Calculated properties

compound; symmetry; system; theory; remark; result
cubic PdBaSi; P2_13; r2SCAN structure; LAK + Boltzmann transport with a constant mean free path; the same calculation in r2SCAN missed its lab check; "apparent carrier concentration from the magnitude of the mean Hall coefficient at 295 K 0.414 ×10²² cm⁻³; μ_Hall/ℓ (T = 295 K, MFP ℓ in nm) 3.24 cm² V⁻¹ s⁻¹"
reaction RhCp(CO)2* → Rh(cyclo[CCHCHCHCH])(CO)2* + H* on Rh(111) precovered with 5.7 NH per nm²; -; 1.57 nm² cell; r2SCAN+rVV10//rev-vdW-DF2; "the same calculation in rev-vdW-DF2 missed its lab check on clean surfaces' barriers; the slab's lower magnetic state isn't used"; "ETS − EIS, with the adsorbed reactant as initial state 1.23 eV; transition-state energy referenced to the vapour-phase reactant -1.70 eV; ΔETS relative to the clean surface (gas-phase reference for both) 1.50 eV"
tetragonal Al2Cu; I4/mcm; Zn solute, rich limits set by the pure elements or spontaneous vacancies, ignoring other compounds; r2SCAN meta-GGA; this method missed its lab check; "activation energy for Al-vacancy-mediated diffusion at equilibrium under Cu-rich conditions, referenced to the most stable site 1.63 eV; Q (V_Al mechanism, equilibrium, Al-rich, from the most stable site) 2.10 eV"
wurtzite AlN; P63mc; O on N's site next to a vacancy of Al, charge +1, spin 3/2, about Cs symmetry, nucleus: Al with 4 N at 1.87 to 1.88 Å, 1.88 Å from the atom with the most spin, mean of 2 alike, the higher in isotropic coupling's size of 2 such; DD-PBE0 on HSE06 geometries; "a state with opposed spins is lower; the ground state is unsure; the isotropic part lacks core polarization"; "a_iso(²⁷Al) -9.61 MHz; axial hyperfine coupling constant b of ²⁷Al with A∥ = a + 2b 0.41 MHz"
a-Ta2O5 (4.7 OH/nm²); -; "reaction BuSH → SBu* + H* (by S-H scission; BuSH = butanethiol), 1.27 nm² cell, gas at 10 Pa"; transition-state theory on optB88-vdW//r2SCAN+rVV10; "r2SCAN+rVV10 missed its lab check on sticking probabilities; one patch of a glass that a learned potential made; the slab has a lower form; with estimated vibrations"; log10 of the first-order rate constant for reaction of the adsorbed species, in s⁻¹, at 250 °C 5.1
bare (0001) face of ruthenium; -; "reaction Ru(C6H6)(chd) → Ru(chd)* + C6H6* (Ru(C6H6)(chd) = (benzene)(1,3-cyclohexadiene)ruthenium) at a full inhibitor layer of butanethiol (bound by BuSH → C4H9S* + ½ H2; 5.7 per nm²), 1.57 nm² cell, gas at 10 Pa"; transition-state theory on rev-vdW-DF2//r2SCAN+rVV10; "not checked against measurements; a surface atom is drawn up, over an unknown barrier; from a constrained structure, not a true saddle; the final products' energy is unknown; the top may be a constrained point on the way into the layer; with estimated vibrations"; "log10 of the site-normalised net rate (s⁻¹) at 150 °C, parallel reactions not considered -81.9; log10 of the site-normalised net rate (s⁻¹) at 250 °C, parallel reactions not considered -66.5; log10 of the site-normalised net rate (s⁻¹) at 350 °C, parallel reactions not considered -56.0"
adsorbate-free Mo (110) facet; -; "surface Mo atom (bonded to 10 Mo, and to C of the adsorbate; 0.1 Å above the adsorbate-free surface's top heavy atom; one of 2 alike) beside intact adsorbed SiMe3(NHSiMe3), coverage 0.89 per nm²"; RPBE ΔSCF on r2SCAN+rVV10 geometries; its lab check passed, but had no case like this; "Mo 3d5/2 binding energy (referenced to the Fermi level, calibrated to one measured line) 227.71 eV; XPS chemical shift of Mo 3d5/2 from the substrate component -0.19 eV"
chlorinated (-111) facet of m-HfO2 carrying 9.2 Cl per square nanometre; -; reaction Hf* + 4 Cl* + 3 Hacac(g) → Hf vacancy + HfCl(acac)3(g) + 3 HCl(g) at a top Hf atom (originally bonded to 4 O and 3 Cl), 1.31 nm² cell; RPBE//r2SCAN+rVV10; "r2SCAN+rVV10 missed its lab check on which materials etch; includes the strain of a crowded layer; may include a rearrangement of the surface"; overall reaction energy, normalized per atom removed -2.14 eV
amorphous In-Ga-Zn-O (In:Ga:Zn = 1:2:1); -; "O atom (bonded to 2 In and 1 Ga; 3.21 Å from the defect) at an O vacancy holding one H (charge +1; as H on metal; the missing O was bonded to 1 In, 2 Ga and 1 Zn; nearest metals Ga at 1.8 Å, In at 2.0 Å, Ga at 2.5 Å, Zn at 2.6 Å and Ga at 3.7 Å)"; LAK on r2SCAN geometries; "such values missed their lab check; a learned potential made the glass"; C_Q (e²qQ/h) of ¹⁷O 4.00 MHz
bare (0001) face of cobalt; -; "tricarbonyl(trimethylenemethane)ruthenium adsorbed on a full inhibitor layer of bis(dimethylamino)dimethylsilane (bound by SiMe2(NMe2)2 → SiC6H17N2* + ½ H2; 0.7 per nm²), 1.47 nm² cell, gas at 10 Pa"; transition-state theory on r2SCAN+rVV10; "not checked against measurements; with estimated vibrations"; log10 of the equilibrium fractional coverage by the intact molecule at 250 °C, ignoring reactions 0.0
aqueous conversion of [Co(CN)(H2O)5]⁺ (octahedral, quartet, ligand bound by 1 C) to [Co(CN)(H2O)4]⁺ (trigonal bipyramidal, quartet, ligand bound by 1 C); -; "balanced by liquid water; ligand, in any protonation state: cyanide"; ωB97M-V/SMD//B3LYP-D4 with no outer waters; not checked against measurements; standard-state Gibbs free energy change (25 °C) 16.5 kJ/mol
Si•(Si₂Ge) dangling bond near the HfO2/SiO2/Si0.75Ge0.25(001) interface with the Si0.75Ge0.25 held to the Si in-plane lattice; -; 0.4 Å into the Si0.75Ge0.25 from interface 1, the upper (001) face of Si0.75Ge0.25 against SiO2, total charge 0, reaction: Si-H → bare Si + H in a nearby bond; r2SCAN + harmonic transition-state theory; "one path at one site in one model; the products have a lower arrangement; only H's modes are counted; no tunnelling; the same calculation in HSE06 missed its lab check"; "kH/kD for the reverse reaction at 125 °C 2.0; kH/kD for the reverse reaction at 400 °C 1.6"
free pair of neutral neon and zirconium atoms; -; lowest electronic state found, relative to the separate atoms; scalar-relativistic Hartree-Fock; not checked against measurements; "interaction energy at a separation of 0.5 Å 835.0 eV; interaction energy at a separation of 0.6 Å 476.1 eV; interaction energy at a separation of 0.7 Å 272.7 eV; interaction energy at a separation of 0.8 Å 163.0 eV; interaction energy at a separation of 0.9 Å 102.8 eV; interaction energy at a separation of 1 Å 67.92 eV"
zinc-blende GaAs; F-43m; phosphorus incorporated on the arsenic sublattice, neutral, 1e20 defects/cm³; PBEsol (partly with r2SCAN force constants) + T-matrix and Boltzmann transport; the same calculation in r2SCAN missed its lab check; "κph at T = 200 K 50.2 W m⁻¹ K⁻¹; κph at T = 400 K 23.5 W m⁻¹ K⁻¹; κph at T = 600 K 14.9 W m⁻¹ K⁻¹"
aqueous conversion of [Co(C2H4O7P2)(H2O)4]²⁻ (octahedral, quartet, ligand bound by 2 phosphoryl O, protonated at alcohol O) to [Co(C2H4O7P2)(H2O)3]²⁻ (trigonal bipyramidal, quartet, ligand bound by 2 phosphoryl O, protonated at alcohol O); -; "balanced by liquid water; ligand, in any protonation state: 1-hydroxyethane-1,1-diphosphonate"; LC-ωPBE-D3(BJ)/SMD//B3LYP-D4 with no outer waters; not checked against measurements; standard-state Gibbs free energy change (25 °C) 7.1 kJ/mol
HfSiO4; I41/amd; vacancy of Si, charge +1, spin 3/2, about Cs symmetry, nucleus: Hf with 8 O at 2.11 to 2.22 Å, 4.63 Å from the atom with the most spin; DD-PBE0 on HSE06 geometries; "this charge is never the stable one; a lower, rearranged state exists; the state is in doubt; the ground state is unsure; the isotropic part lacks core polarization"; "isotropic hyperfine coupling constant of ¹⁷⁷Hf -5.61 MHz; ¹⁷⁷Hf dipolar HFC A_dip (A∥ = A_iso + 2A_dip) -0.28 MHz"